Task: estimate the r2SCAN+D4 result for a chlorine-for-nitrogen substitution (Cl$_{N}$) in w-BN (on 1 of 36 sublattice sites).
Answer: net spin magnetization integrated over the cell 1.917 μ_B and maximum local spin moment 0.162 μ_B

Task: estimate the LAK result for HfMoSi$_{4}$ in P4/mmm.
Answer: near-Fermi-level density of states (DOS, window half-width ≈ 0.4 eV) 0.241 states/eV per atom